Relaxed structures from a DFT study of V on Al's site at the threading edge (a-type) dislocation in AlN (P63mc)

They can include metastable forms and reference structures, such as a clean host or a free molecule. Learned potentials proposed many of the starting structures, and made any amorphous part.

The defect in the perfect supercell (Al335N336V, charge -2, net moment 4 μB), relaxed in r2SCAN:
672
Lattice="17.088 -18.8346 0 20.1949 18.8346 0 0 0 9.9566" pbc="T T T"
V 17.094 -16.848 0.002
N 15.523 -14.323 1.892
N 18.652 -14.322 1.892
N 21.759 -14.343 1.872
N 10.865 -11.654 1.882
N 23.311 -11.653 1.883
N 13.967 -11.642 1.88
N 17.088 -11.644 1.872
N 20.209 -11.641 1.88
N 9.316 -8.966 1.885
N 12.42 -8.96 1.884
N 15.532 -8.961 1.883
N 18.644 -8.961 1.883
N 21.756 -8.959 1.885
N 24.86 -8.965 1.886
N 7.766 -6.279 1.886
N 10.871 -6.274 1.886
N 13.979 -6.274 1.886
N 17.088 -6.274 1.886
N 20.197 -6.274 1.887
N 23.305 -6.274 1.887
N 26.411 -6.277 1.888
N 29.516 -6.281 1.887
N 6.214 -3.591 1.883
N 9.32 -3.586 1.886
N 12.427 -3.586 1.887
N 15.534 -3.586 1.888
N 18.642 -3.586 1.889
N 21.749 -3.586 1.889
N 24.856 -3.586 1.888
N 27.962 -3.588 1.887
N 31.067 -3.592 1.884
N 1.562 -0.916 1.874
N 4.665 -0.902 1.876
N 7.769 -0.897 1.884
N 10.875 -0.897 1.887
N 13.982 -0.897 1.889
N 17.088 -0.897 1.889
N 20.195 -0.897 1.889
N 23.301 -0.897 1.889
N 26.407 -0.897 1.887
N 29.513 -0.898 1.884
N 32.617 -0.903 1.877
N 35.72 -0.916 1.874
N 3.123 1.79 1.888
N 6.226 1.797 1.88
N 9.327 1.795 1.885
N 12.43 1.793 1.888
N 15.535 1.792 1.889
N 18.641 1.792 1.89
N 21.747 1.792 1.889
N 24.852 1.792 1.888
N 27.956 1.794 1.885
N 31.056 1.796 1.88
N 34.16 1.79 1.888
N 7.775 4.488 1.883
N 10.879 4.485 1.887
N 13.983 4.482 1.889
N 17.088 4.481 1.889
N 20.194 4.481 1.889
N 23.299 4.481 1.889
N 26.404 4.483 1.887
N 29.507 4.487 1.883
N 32.612 4.49 1.872
N 9.326 7.178 1.886
N 12.43 7.173 1.888
N 15.535 7.17 1.889
N 18.641 7.169 1.889
N 21.747 7.169 1.888
N 24.852 7.172 1.887
N 27.957 7.175 1.885
N 10.877 9.866 1.887
N 13.981 9.861 1.888
N 17.087 9.858 1.887
N 20.194 9.857 1.887
N 23.301 9.858 1.887
N 26.407 9.862 1.886
N 15.532 12.546 1.886
N 18.64 12.544 1.884
N 21.748 12.544 1.884
N 24.856 12.547 1.885
N 17.083 15.229 1.882
N 20.194 15.23 1.877
N 23.305 15.229 1.882
N 17.087 -17.067 2.099
Al 17.088 -15.264 2.445
Al 13.99 -15.251 2.453
Al 20.185 -15.251 2.453
Al 12.43 -12.558 2.465
Al 21.746 -12.558 2.465
Al 15.534 -12.547 2.457
Al 18.642 -12.547 2.457
Al 10.873 -9.866 2.473
Al 13.978 -9.863 2.472
Al 17.087 -9.869 2.468
Al 20.197 -9.863 2.472
Al 23.302 -9.866 2.474
Al 26.409 -9.866 2.476
Al 9.318 -7.174 2.475
Al 12.425 -7.173 2.475
Al 15.533 -7.177 2.474
Al 18.641 -7.177 2.474
Al 21.75 -7.174 2.476
Al 24.857 -7.174 2.476
Al 27.964 -7.175 2.477
Al 4.659 -4.487 2.473
Al 7.763 -4.483 2.474
Al 10.87 -4.483 2.476
Al 13.979 -4.485 2.477
Al 17.087 -4.486 2.477
Al 20.195 -4.486 2.477
Al 23.304 -4.484 2.478
Al 26.412 -4.483 2.477
Al 29.519 -4.483 2.475
Al 3.105 -1.796 2.46
Al 6.206 -1.791 2.47
Al 9.315 -1.792 2.475
Al 12.424 -1.794 2.477
Al 15.533 -1.795 2.478
Al 18.641 -1.796 2.478
Al 21.749 -1.795 2.478
Al 24.858 -1.793 2.477
Al 27.967 -1.792 2.475
Al 31.076 -1.791 2.47
Al 34.178 -1.797 2.46
Al 1.555 0.895 2.47
Al 4.658 0.898 2.459
Al 7.763 0.899 2.472
Al 10.871 0.897 2.476
Al 13.979 0.895 2.478
Al 17.087 0.895 2.479
Al 20.195 0.895 2.479
Al 23.303 0.896 2.478
Al 26.411 0.897 2.476
Al 29.519 0.899 2.472
Al 32.625 0.898 2.459
Al 35.727 0.895 2.471
Al 6.209 3.588 2.466
Al 9.318 3.587 2.474
Al 12.426 3.586 2.477
Al 15.534 3.585 2.479
Al 18.641 3.585 2.479
Al 21.749 3.585 2.478
Al 24.857 3.586 2.477
Al 27.965 3.587 2.474
Al 31.074 3.587 2.466
Al 7.766 6.278 2.473
Al 10.873 6.277 2.476
Al 13.98 6.276 2.478
Al 17.087 6.276 2.478
Al 20.195 6.276 2.478
Al 23.302 6.276 2.477
Al 26.41 6.277 2.476
Al 29.517 6.277 2.472
Al 12.427 8.967 2.477
Al 15.534 8.967 2.477
Al 18.641 8.966 2.477
Al 21.748 8.966 2.477
Al 24.855 8.967 2.476
Al 27.962 8.968 2.475
Al 13.981 11.658 2.476
Al 17.088 11.657 2.475
Al 20.195 11.657 2.474
Al 23.301 11.657 2.474
Al 26.408 11.658 2.475
Al 15.536 14.347 2.473
Al 18.643 14.349 2.47
Al 21.747 14.349 2.469
Al 20.195 17.047 2.453
N 13.967 -15.244 4.349
N 20.209 -15.244 4.35
N 17.088 -15.216 4.373
N 12.422 -12.549 4.365
N 15.53 -12.529 4.356
N 18.646 -12.528 4.356
N 21.754 -12.548 4.365
N 10.87 -9.861 4.373
N 13.976 -9.854 4.371
N 17.088 -9.855 4.371
N 20.2 -9.853 4.372
N 23.306 -9.86 4.373
N 26.412 -9.864 4.376
N 9.319 -7.173 4.375
N 12.425 -7.169 4.375
N 15.533 -7.169 4.374
N 18.642 -7.169 4.375
N 21.752 -7.168 4.376
N 24.858 -7.172 4.376
N 27.963 -7.176 4.377
N 4.664 -4.493 4.372
N 7.768 -4.486 4.374
N 10.873 -4.482 4.376
N 13.98 -4.481 4.377
N 17.088 -4.482 4.377
N 20.196 -4.481 4.377
N 23.303 -4.481 4.377
N 26.409 -4.484 4.377
N 29.514 -4.487 4.375
N 3.118 -1.809 4.36
N 6.217 -1.797 4.371
N 9.322 -1.793 4.375
N 12.428 -1.793 4.377
N 15.534 -1.793 4.378
N 18.641 -1.793 4.378
N 21.748 -1.793 4.378
N 24.855 -1.793 4.377
N 27.961 -1.795 4.375
N 31.065 -1.798 4.372
N 34.165 -1.809 4.36
N 1.581 0.876 4.385
N 4.676 0.892 4.362
N 7.774 0.897 4.372
N 10.877 0.897 4.376
N 13.982 0.896 4.378
N 17.088 0.896 4.379
N 20.194 0.896 4.379
N 23.3 0.896 4.378
N 26.405 0.896 4.376
N 29.509 0.895 4.373
N 32.607 0.891 4.362
N 35.701 0.876 4.385
N 6.223 3.589 4.366
N 9.326 3.588 4.374
N 12.43 3.586 4.377
N 15.535 3.585 4.378
N 18.641 3.585 4.379
N 21.747 3.585 4.378
N 24.852 3.586 4.377
N 27.957 3.587 4.374
N 31.06 3.588 4.366
N 7.772 6.281 4.373
N 10.877 6.278 4.376
N 13.982 6.275 4.378
N 17.088 6.274 4.378
N 20.194 6.274 4.378
N 23.3 6.274 4.377
N 26.406 6.277 4.375
N 29.511 6.28 4.372
N 12.428 8.966 4.377
N 15.534 8.964 4.377
N 18.64 8.962 4.377
N 21.748 8.963 4.376
N 24.854 8.965 4.376
N 27.96 8.968 4.375
N 13.979 11.654 4.376
N 17.086 11.651 4.375
N 20.194 11.651 4.374
N 23.302 11.652 4.374
N 26.409 11.655 4.375
N 15.529 14.34 4.373
N 18.639 14.339 4.369
N 21.75 14.339 4.369
N 20.194 17.025 4.351
Al 17.088 -17.04 4.904
Al 21.746 -14.35 4.95
Al 15.527 -14.339 4.924
Al 18.649 -14.339 4.924
Al 1.554 -0.906 4.947
Al 35.729 -0.906 4.948
Al 3.11 1.794 4.948
Al 34.172 1.794 4.948
Al 32.625 4.484 4.95
Al 10.876 -11.66 4.96
Al 13.982 -11.658 4.958
Al 17.088 -11.663 4.961
Al 20.193 -11.658 4.958
Al 23.3 -11.66 4.96
Al 9.32 -8.969 4.964
Al 12.426 -8.968 4.963
Al 15.534 -8.971 4.962
Al 18.64 -8.972 4.962
Al 21.749 -8.968 4.963
Al 24.855 -8.969 4.965
Al 7.765 -6.277 4.964
Al 10.872 -6.277 4.965
Al 13.98 -6.279 4.965
Al 17.087 -6.281 4.965
Al 20.195 -6.28 4.965
Al 23.303 -6.277 4.966
Al 26.411 -6.277 4.966
Al 29.518 -6.277 4.965
Al 6.209 -3.585 4.962
Al 9.316 -3.586 4.964
Al 12.425 -3.588 4.966
Al 15.533 -3.589 4.966
Al 18.641 -3.59 4.967
Al 21.749 -3.589 4.967
Al 24.858 -3.587 4.966
Al 27.966 -3.586 4.965
Al 31.073 -3.585 4.963
Al 4.653 -0.893 4.959
Al 7.76 -0.895 4.962
Al 10.87 -0.897 4.965
Al 13.979 -0.898 4.967
Al 17.087 -0.899 4.968
Al 20.195 -0.899 4.968
Al 23.304 -0.898 4.967
Al 26.413 -0.897 4.966
Al 29.522 -0.895 4.963
Al 32.63 -0.893 4.96
Al 6.208 1.793 4.96
Al 9.317 1.794 4.964
Al 12.425 1.792 4.966
Al 15.533 1.792 4.968
Al 18.641 1.791 4.968
Al 21.749 1.792 4.968
Al 24.857 1.793 4.966
Al 27.966 1.793 4.964
Al 31.074 1.793 4.96
Al 7.764 4.484 4.961
Al 10.872 4.483 4.965
Al 13.98 4.482 4.967
Al 17.087 4.482 4.968
Al 20.195 4.482 4.968
Al 23.303 4.482 4.967
Al 26.411 4.483 4.965
Al 29.519 4.483 4.96
Al 9.319 7.175 4.964
Al 12.427 7.174 4.966
Al 15.534 7.173 4.967
Al 18.641 7.173 4.967
Al 21.749 7.173 4.967
Al 24.856 7.173 4.966
Al 27.964 7.174 4.964
Al 10.874 9.866 4.966
Al 13.981 9.864 4.966
Al 17.088 9.864 4.966
Al 20.195 9.864 4.965
Al 23.302 9.864 4.965
Al 26.409 9.864 4.965
Al 15.535 12.555 4.964
Al 18.642 12.556 4.962
Al 21.748 12.556 4.962
Al 24.854 12.555 4.963
Al 17.089 15.247 4.959
Al 20.195 15.249 4.955
Al 23.301 15.247 4.958
N 17.088 -17.033 6.834
N 15.501 -14.327 6.802
N 18.675 -14.327 6.802
N 21.766 -14.339 6.844
N 1.551 -0.929 6.829
N 35.731 -0.929 6.83
N 3.12 1.804 6.833
N 34.163 1.804 6.834
N 32.605 4.495 6.844
N 10.866 -11.653 6.859
N 17.088 -11.66 6.862
N 23.311 -11.652 6.859
N 13.972 -11.649 6.856
N 20.204 -11.648 6.856
N 9.316 -8.966 6.863
N 12.422 -8.962 6.862
N 15.534 -8.965 6.862
N 18.642 -8.965 6.862
N 21.754 -8.961 6.862
N 24.86 -8.964 6.864
N 7.765 -6.278 6.864
N 10.871 -6.275 6.864
N 13.98 -6.275 6.865
N 17.088 -6.275 6.865
N 20.196 -6.275 6.865
N 23.305 -6.274 6.865
N 26.411 -6.276 6.866
N 29.516 -6.28 6.865
N 6.213 -3.588 6.862
N 9.32 -3.586 6.864
N 12.427 -3.586 6.866
N 15.534 -3.586 6.866
N 18.641 -3.586 6.867
N 21.749 -3.586 6.867
N 24.856 -3.586 6.866
N 27.963 -3.588 6.865
N 31.069 -3.59 6.863
N 4.657 -0.896 6.86
N 7.767 -0.897 6.862
N 10.874 -0.897 6.865
N 13.981 -0.897 6.867
N 17.088 -0.897 6.868
N 20.195 -0.898 6.868
N 23.302 -0.898 6.867
N 26.408 -0.897 6.865
N 29.515 -0.898 6.862
N 32.625 -0.897 6.86
N 6.218 1.795 6.859
N 9.324 1.794 6.863
N 12.429 1.793 6.866
N 15.535 1.792 6.868
N 18.641 1.791 6.868
N 21.747 1.791 6.868
N 24.853 1.792 6.866
N 27.959 1.793 6.863
N 31.065 1.794 6.859
N 7.776 4.488 6.86
N 10.878 4.484 6.865
N 13.983 4.482 6.867
N 17.088 4.481 6.868
N 20.194 4.481 6.868
N 23.299 4.481 6.867
N 26.404 4.483 6.864
N 29.507 4.486 6.859
N 9.326 7.177 6.864
N 12.43 7.173 6.866
N 15.535 7.171 6.867
N 18.641 7.169 6.867
N 21.747 7.17 6.866
N 24.853 7.172 6.865
N 27.957 7.175 6.863
N 10.877 9.866 6.866
N 13.981 9.861 6.866
N 17.087 9.858 6.865
N 20.194 9.857 6.865
N 23.301 9.859 6.864
N 26.407 9.863 6.864
N 15.533 12.548 6.863
N 18.64 12.544 6.861
N 21.749 12.544 6.861
N 24.856 12.549 6.862
N 17.085 15.234 6.857
N 20.194 15.227 6.853
N 23.304 15.234 6.856
Al 13.982 -15.243 7.43
Al 17.088 -15.206 7.369
Al 20.194 -15.243 7.429
Al 12.428 -12.557 7.446
Al 21.748 -12.557 7.446
Al 1.555 0.885 7.431
Al 35.728 0.886 7.433
Al 6.21 3.588 7.447
Al 31.073 3.588 7.447
Al 18.642 14.348 7.448
Al 21.748 14.348 7.448
Al 20.195 17.038 7.443
Al 15.529 -12.569 7.46
Al 18.646 -12.569 7.461
Al 10.873 -9.865 7.451
Al 13.979 -9.868 7.451
Al 17.088 -9.876 7.453
Al 20.196 -9.868 7.452
Al 23.302 -9.865 7.452
Al 26.409 -9.866 7.454
Al 9.318 -7.174 7.453
Al 12.425 -7.175 7.453
Al 15.534 -7.18 7.454
Al 18.641 -7.18 7.454
Al 21.749 -7.175 7.454
Al 24.857 -7.174 7.455
Al 27.964 -7.174 7.455
Al 4.657 -4.485 7.451
Al 7.762 -4.481 7.453
Al 10.87 -4.483 7.454
Al 13.979 -4.486 7.455
Al 17.087 -4.487 7.455
Al 20.195 -4.486 7.456
Al 23.304 -4.484 7.456
Al 26.412 -4.483 7.455
Al 29.521 -4.482 7.454
Al 3.096 -1.793 7.453
Al 6.202 -1.788 7.452
Al 9.313 -1.791 7.454
Al 12.424 -1.794 7.455
Al 15.533 -1.796 7.456
Al 18.641 -1.796 7.457
Al 21.75 -1.795 7.457
Al 24.859 -1.793 7.456
Al 27.969 -1.791 7.454
Al 31.08 -1.788 7.453
Al 34.187 -1.793 7.453
Al 4.641 0.907 7.464
Al 7.758 0.9 7.452
Al 10.87 0.897 7.455
Al 13.979 0.895 7.456
Al 17.087 0.895 7.457
Al 20.195 0.895 7.457
Al 23.304 0.896 7.457
Al 26.413 0.897 7.455
Al 29.524 0.899 7.453
Al 32.641 0.907 7.464
Al 9.318 3.587 7.453
Al 12.426 3.586 7.455
Al 15.533 3.585 7.457
Al 18.641 3.585 7.457
Al 21.749 3.585 7.457
Al 24.857 3.586 7.455
Al 27.965 3.587 7.452
Al 7.766 6.278 7.451
Al 10.873 6.277 7.454
Al 13.98 6.276 7.456
Al 17.087 6.276 7.457
Al 20.195 6.276 7.456
Al 23.302 6.276 7.455
Al 26.41 6.277 7.454
Al 29.517 6.277 7.45
Al 12.427 8.968 7.455
Al 15.534 8.967 7.455
Al 18.641 8.966 7.455
Al 21.748 8.966 7.455
Al 24.855 8.967 7.454
Al 27.962 8.968 7.453
Al 13.982 11.658 7.454
Al 17.088 11.657 7.453
Al 20.195 11.657 7.452
Al 23.301 11.657 7.452
Al 26.408 11.659 7.453
Al 15.538 14.35 7.452
N 17.087 -14.958 9.177
N 13.941 -15.226 9.316
N 20.235 -15.225 9.315
N 12.41 -12.543 9.345
N 21.766 -12.542 9.345
N 17.088 -9.86 9.349
N 13.97 -9.848 9.349
N 20.206 -9.848 9.35
N 4.668 -4.502 9.35
N 3.124 -1.838 9.347
N 34.159 -1.838 9.347
N 1.67 0.777 9.261
N 35.614 0.779 9.263
N 6.232 3.594 9.345
N 31.051 3.593 9.345
N 29.506 6.281 9.35
N 18.638 14.328 9.347
N 21.751 14.328 9.347
N 20.194 17.003 9.34
N 15.502 -12.527 9.353
N 18.674 -12.528 9.353
N 10.867 -9.858 9.351
N 23.31 -9.857 9.352
N 26.413 -9.863 9.354
N 9.318 -7.172 9.353
N 12.423 -7.166 9.353
N 15.533 -7.17 9.353
N 18.642 -7.17 9.353
N 21.753 -7.166 9.354
N 24.859 -7.171 9.354
N 27.963 -7.175 9.355
N 7.767 -4.484 9.353
N 10.872 -4.481 9.354
N 13.98 -4.481 9.355
N 17.088 -4.482 9.355
N 20.196 -4.482 9.356
N 23.304 -4.481 9.355
N 26.41 -4.483 9.355
N 29.515 -4.486 9.354
N 6.214 -1.794 9.35
N 9.321 -1.792 9.353
N 12.428 -1.793 9.355
N 15.534 -1.793 9.356
N 18.641 -1.793 9.357
N 21.748 -1.793 9.357
N 24.855 -1.793 9.356
N 27.962 -1.794 9.354
N 31.068 -1.795 9.351
N 4.669 0.91 9.356
N 7.774 0.899 9.351
N 10.877 0.897 9.354
N 13.982 0.896 9.356
N 17.088 0.896 9.357
N 20.194 0.895 9.357
N 23.3 0.896 9.356
N 26.405 0.896 9.354
N 29.508 0.898 9.351
N 32.613 0.909 9.356
N 9.329 3.589 9.352
N 12.431 3.586 9.355
N 15.535 3.585 9.357
N 18.641 3.584 9.357
N 21.747 3.585 9.357
N 24.851 3.585 9.355
N 27.954 3.588 9.352
N 7.777 6.283 9.351
N 10.878 6.278 9.354
N 13.982 6.275 9.356
N 17.088 6.273 9.356
N 20.194 6.273 9.356
N 23.3 6.274 9.355
N 26.404 6.277 9.354
N 12.428 8.966 9.355
N 15.533 8.962 9.355
N 18.64 8.961 9.355
N 21.748 8.961 9.354
N 24.854 8.964 9.354
N 27.959 8.968 9.353
N 17.085 11.648 9.353
N 20.194 11.646 9.352
N 23.303 11.648 9.352
N 13.978 11.651 9.354
N 26.41 11.653 9.353
N 15.526 14.332 9.35
Al 15.535 -14.389 9.933
Al 18.64 -14.391 9.933
Al 21.752 -14.347 9.926
Al 10.87 -11.657 9.938
Al 13.973 -11.654 9.936
Al 17.088 -11.685 9.924
Al 20.202 -11.654 9.936
Al 23.306 -11.657 9.939
Al 9.318 -8.967 9.942
Al 12.424 -8.965 9.941
Al 15.535 -8.976 9.938
Al 18.64 -8.976 9.938
Al 21.752 -8.965 9.941
Al 24.858 -8.967 9.943
Al 7.764 -6.276 9.942
Al 10.871 -6.275 9.943
Al 13.98 -6.28 9.942
Al 17.087 -6.282 9.943
Al 20.195 -6.28 9.943
Al 23.304 -6.276 9.944
Al 26.411 -6.276 9.944
Al 29.518 -6.277 9.943
Al 6.207 -3.583 9.939
Al 9.315 -3.585 9.942
Al 12.425 -3.588 9.944
Al 15.533 -3.59 9.945
Al 18.641 -3.59 9.945
Al 21.749 -3.589 9.945
Al 24.858 -3.586 9.945
Al 27.967 -3.585 9.943
Al 31.076 -3.583 9.94
Al 1.554 -0.906 9.92
Al 4.641 -0.882 9.929
Al 7.758 -0.893 9.939
Al 10.869 -0.897 9.943
Al 13.979 -0.898 9.945
Al 17.087 -0.899 9.946
Al 20.195 -0.899 9.946
Al 23.304 -0.898 9.945
Al 26.413 -0.896 9.944
Al 29.525 -0.893 9.94
Al 32.642 -0.883 9.929
Al 35.729 -0.904 9.92
Al 3.024 1.811 9.933
Al 6.202 1.798 9.936
Al 9.317 1.794 9.941
Al 12.425 1.792 9.945
Al 15.533 1.792 9.946
Al 18.641 1.791 9.946
Al 21.749 1.792 9.946
Al 24.857 1.792 9.945
Al 27.966 1.794 9.941
Al 31.08 1.797 9.936
Al 34.256 1.81 9.933
Al 7.769 4.486 9.939
Al 10.874 4.484 9.943
Al 13.98 4.482 9.945
Al 17.087 4.482 9.946
Al 20.195 4.482 9.946
Al 23.302 4.482 9.945
Al 26.409 4.483 9.943
Al 29.514 4.485 9.939
Al 32.618 4.487 9.926
Al 9.322 7.176 9.942
Al 12.427 7.173 9.945
Al 15.534 7.172 9.945
Al 18.641 7.172 9.945
Al 21.748 7.172 9.945
Al 24.855 7.173 9.944
Al 27.961 7.174 9.942
Al 10.876 9.866 9.944
Al 13.981 9.863 9.944
Al 17.088 9.862 9.944
Al 20.195 9.861 9.943
Al 23.302 9.862 9.943
Al 26.409 9.863 9.943
Al 18.641 12.55 9.941
Al 21.748 12.55 9.94
Al 15.533 12.55 9.942
Al 24.856 12.551 9.942
Al 17.086 15.233 9.938
Al 20.195 15.237 9.934
Al 23.304 15.233 9.938
